First-principles data

reaction Cu(dmap)2* → Cu(dmap)* + dmap* on Al-terminated θ-CuAl2(001) precovered with 10.9 O per nm², 1.83 nm² cell, dmap: 1-dimethylamino-2-propoxide | harmonic transition-state theory on r2SCAN+rVV10//rev-vdW-DF2 (remark: the same calculation in rev-vdW-DF2 missed its lab check on clean surfaces' barriers; the surface itself rearranges; the layer rearranges into a lower form than its reference; the layer has a lower arrangement that the search missed; the layer rearranges into a higher form than its reference, and a lower one may exist) | log10(k<sub>rev</sub>/s⁻¹) at 300 °C, per site at unit coverages: -15.5
gas-phase ligand-exchange pathway from SiH<sub>3</sub>N(CH<sub>3</sub>)<sub>2</sub> + Ga(CH<sub>3</sub>)<sub>3</sub> to SiH<sub>2</sub>(CH<sub>3</sub>)(N(CH<sub>3</sub>)<sub>2</sub>) + GaH(CH<sub>3</sub>)<sub>2</sub> | transition-state theory with Eckart tunneling on PBE0-D3(BJ)//ωB97X-D3(BJ) (remark: not checked against measurements) | base-10 logarithm of the limiting high-pressure rate constant k<sub>∞</sub> in cm³ molecule⁻¹ s⁻¹ at 100 °C: -25.4 | base-10 logarithm of the limiting high-pressure rate constant k<sub>∞</sub> in cm³ molecule⁻¹ s⁻¹ at 200 °C: -23.4 | base-10 logarithm of the limiting high-pressure rate constant k<sub>∞</sub> in cm³ molecule⁻¹ s⁻¹ at 300 °C: -22.1 | base-10 logarithm of the limiting high-pressure rate constant k<sub>∞</sub> in cm³ molecule⁻¹ s⁻¹ at 400 °C: -21.1
N on O's site near the interface of amorphous HfO2 on amorphous In3GaZn2O8, 0.5 Å into the amorphous In3GaZn2O8 from interface 1, at a site bonded to 1 Ga + 1 Hf + 1 Zn | HISS (remark: one site in one model; includes a wider rearrangement of the stack; the same calculation in HSE06 missed its lab check) | effective Hubbard correlation energy U of the defect at charge 0: 0.91 eV
(100)-oriented CoO with a clean surface, ligand transfer O* + SF4 → O-SF3* + F*, which hands F to a top Co atom (originally bonded to 5 O), 1.42 nm² cell | RPBE//r2SCAN+rVV10 (remark: not checked against measurements; includes a rearrangement of the surface) | energy change from the separated reactants to the product: -0.32 eV
gaseous NiMe2(tmeda), name: dimethyl(tetramethylethylenediamine)nickel | ωB97M-V//ωB97X-D3(BJ) | energy change of the cation on relaxation from the neutral geometry: -0.13 eV
a-InGaZnO<sub>4</sub> surface at a coverage of 6.9 OH/nm², band of the bend of OH bonded to two Zn (one mode per cell) at the reacting site before the step O-H* + WF6 → O-WF5* + HF, 1.2 nm² cell | r2SCAN+rVV10 (remark: not checked against measurements; one small patch, and a learned potential made the glass) | IR intensity per cell with the field normal to the surface: 1.8 km/mol
hydroxylated m-HfO<sub>2</sub>(001) (7.6 bridging OH nm⁻²), etch step *Hf + *OH + HF(g) + NH3(g) → *Hf-F + H2O(g) + NH3(g) (HF turning OH into H2O, with NH3 as the proton's relay), 1.06 nm² cell | ωB97M-V//r2SCAN+rVV10 (remark: not checked against measurements) | E<sub>ads</sub> of both molecules together before reaction (negative if bound): -1.10 eV | reaction energy at infinite separation of both reactants and products: 0.53 eV | reaction energy from the separated reactants to the separated products, at the best site found: -0.44 eV
hydroxylated α-Al2O3(0001), with 15.3 bridging OH per nm², C atom (in a molecule with no bond to the surface; bonded to 3 H and C; one of 6 alike) of intact adsorbed SiH2(NHtBu)2, coverage 0.73 per nm² | HSE06 ΔSCF on r2SCAN+rVV10 geometries (remark: its lab check passed, but had no case like this) | C 1s BE (vs. E<sub>vac</sub> of the adsorbate-free surface, one-point calibration to experiment): 289.44 eV
decomposition of surface-bound N<sub>2</sub>O to surface-bound NO and N on Rh(111) with 3.0 coadsorbed CH<sub>2</sub>CHCH<sub>2</sub> per nm², 1.01 nm² cell | optB88-vdW//rev-vdW-DF2 (remark: not checked against measurements) | reaction energy with each species adsorbed separately: -1.68 eV
Si<sub>4</sub>O<sub>5</sub>N<sub>2</sub>-covered Si(001), Si atom (bonded to 1 H at 1.48 Å, 1 N at 1.71 Å and 2 Si at 2.32 to 2.33 Å; bonded to the added H; 1.3 Å into the Si from the interface) at interstitial H (charge +1; 0.1 Å into the Si from the interface) in a stack | r2SCAN ΔSCF on HSE06 geometries (remark: atoms' shifts narrowly missed their lab check; one small model of the interface; includes a wider rearrangement of the stack; atoms move off their sites; the frozen core made Si's shifts 12% too large in test molecules) | ΔE<sub>B</sub>(Si 2p) referenced to the mean E<sub>B</sub> inside the Si without the defect: 0.83 eV
the reaction Mo((CH3)3CN)2(N(CH3)2)2* + H* → Mo((CH3)3CN)2(N(CH3)2)* + HN(CH3)2* on Si-terminated Mo5Si3(110) | optB88-vdW//rev-vdW-DF2 (remark: this method puts whole depositions too far uphill) | reaction energy with each species adsorbed separately: -0.51 eV
elementary step SiH<sub>3</sub>Cl* → SiH<sub>3</sub>* + Cl* on the EtCp-precovered (3.4 per nm²) Si-terminated CoSi<sub>2</sub>(111) surface, 1.49 nm² cell | harmonic transition-state theory on rev-vdW-DF2 (remark: this method missed its lab check on clean surfaces' barriers; the layer has a lower arrangement that the search missed; no saddle, and the path may rise further) | decadic logarithm of the forward rate coefficient in s⁻¹ at 200 °C: -9.8 | decadic logarithm of the forward rate coefficient in s⁻¹ at 300 °C: -5.8 | decadic logarithm of the forward rate coefficient in s⁻¹ at 400 °C: -3.0 | log10 of the reactive uptake coefficient at 300 °C, excluding site blocking by the layer: -18.7
sublimation 1/3 Al3(C5Me5)3H6(s) → AlC10H17(g), molecular crystal, space group Pna21, 4 formula units per primitive cell | r2SCAN+rVV10//rev-vdW-DF2 (remark: the same calculation in rev-vdW-DF2 missed its lab check on differences between like compounds) | electronic energy change on sublimation (no vibrational terms): 130.1 kJ mol⁻¹ | molar enthalpy of sublimation at T = 298 K, taken as the electronic sublimation energy minus 2RT: 125.1 kJ mol⁻¹
Ir(Me-amd)(CO)2 adsorbed on Ir(111) precovered with 5.0 C2H5 per nm², 1.61 nm² cell, Me-amd: N,N'-dimethylacetamidinate | rev-vdW-DF2 | shortest bond from adsorbate Ir to surface Ir: 2.65 Å | minimum bond length from adsorbed-species carbon to surface iridium: 1.93 Å | longest Ir-N bond length in the adsorbate: 2.11 Å | longest C-N bond length in the adsorbate: 1.45 Å | d_C–C of the adsorbed species: 1.49 Å | longest Ir-C bond length in the adsorbate: 2.05 Å
bimolecular gas-phase abstraction step CH<sub>3</sub> + Ta(CH<sub>3</sub>)<sub>3</sub>Cl<sub>2</sub> → CH<sub>4</sub> + Ta(CH<sub>2</sub>)(CH<sub>3</sub>)<sub>2</sub>Cl<sub>2</sub> | PBE0-D3(BJ)//ωB97X-D3(BJ) (remark: the same calculation in ωB97M-V missed its lab check on activation energies) | activation enthalpy at 298 K relative to the separated reactants on the doublet surface: 23.6 kJ mol⁻¹
gas-phase protolysis MoH2(EtCp)2 + HCl → MoH(EtCp)2Cl + H2 | ωB97X-D3(BJ) | S(TS) − S(separated reactants) at 298 K and 1 bar on the singlet spin surface: -140.7 J/(mol K) | ΔE<sub>ZPE</sub> (singlet TS minus separated reactants): 3.2 kJ mol⁻¹
reaction TiCpCl3* → TiCpCl2* + Cl* on Al-terminated Al3Ti(110) precovered with 5.0 C2H5 per nm², 1.4 nm² cell | harmonic transition-state theory on RPBE//rev-vdW-DF2 (remark: the program warned about an electronic state; the layer rearranges into a higher form than its reference, and a lower one may exist; may be too fast, as any rise to the separated fragments isn't counted; the reactant is unbound in this method, so this means little) | decadic logarithm of the forward rate coefficient in s⁻¹ at 200 °C: -0.8 | decadic logarithm of the forward rate coefficient in s⁻¹ at 300 °C: 1.6 | decadic logarithm of the forward rate coefficient in s⁻¹ at 400 °C: 3.3
P42/nmc HfO<sub>2</sub> with 3.12% of the anion sites occupied by N and 3.12% by H, stress-free, Hf32O60N2H2 cell | r²SCAN (remark: the same calculation in r2SCAN+rVV10 missed its lab check; the tetragonal cell has distorted in this method) | energy referenced to the polar Pca21 structure: 69.1 meV per formula unit
one argon atom introduced into the amorphous WN structure, in one cell, at the most stable site, with nearby atoms W 2.54, N 2.59, N 2.62, N 2.64, N 2.68, W 2.90, W 2.92, W 3.15, W 3.19 Å away, without zero-point energy | PBEsol on rescaled r2SCAN geometries (remark: not checked against measurements; a most stable site has a host atom moved to another place, and a lower one may have been missed; a learned potential made the glass) | solution energy at the most stable site per atom, from Ar gas: 4.30 eV
wurtzite AlN [P63mc], B on Al's site next to O on N's site, charge 0, spin 1/2, about Cs symmetry, nucleus: Al with 4 N at 1.88 to 1.94 Å, 3.25 Å from the atom with the most spin | HSE | ²⁷Al nuclear quadrupole coupling constant (NQCC): -2.38 MHz | asymmetry parameter η: 0.70 | net unpaired spin inside the atomic Voronoi polyhedron: 0.021 electrons | PAW-sphere s spin population of the atom: 0.008 electrons | local p-channel spin population (PAW-sphere projection): 0.008 electrons | d-projected spin magnetization within the atom's PAW sphere: 0.001 electrons
a bilayer of GaSe-type In2SSe (Se-In-In-S from the bottom) on GaSe-type In2SSe (S-In-In-Se from the bottom) in AbbA BccB stacking, sites lettered from the bottom, anions in capitals | rev-vdW-DF2 (remark: not checked against measurements) | valence band edge referenced to the upper vacuum level: -6.168 eV | CBM energy referenced to the top-surface vacuum level: -5.113 eV
single H adatom on the W(211) surface | GGA-PBEsol | shortest distance to an W atom at the transition state of the lowest-barrier hop: 1.86 Å | elevation above the unadsorbed surface's outermost atom at the activated state of the easiest hop: 0.54 Å | net Bader charge at the saddle point of the lowest-energy hopping path: -0.36 e | absolute Hirshfeld spin moment of the adatom at the saddle point of the easiest hop: 0.00 μ_B
isolated H adatom on the bare RuO<sub>2</sub>(110) surface | RPBE (remark: the same calculation in r2SCAN+rVV10 missed its lab check on barriers; the slab's magnetism may be an artefact) | second-lowest directional hopping barrier for surface diffusion: 2.256 eV
slab model of the monoclinic Hf<sub>0.5</sub>Zr<sub>0.5</sub>O<sub>2</sub> (110) surface (P21/c, free-standing, 8 cation layers), Hf and Zr in alternate planes, with 1 × (O added as a peroxide) on each face per 38 Å² cell | HSE06 on r2SCAN+rVV10 geometries (remark: not checked against measurements; the k-mesh can miss a band edge) | IE (higher-E<sub>vac</sub> face): 7.12 eV | ionization potential (IP) at the face with the lower vacuum level: 7.05 eV | EA (higher-vacuum-level surface): 2.11 eV | χ (surface with lower E<sub>vac</sub>): 2.03 eV | computed band-gap energy (counting any surface states): 5.02 eV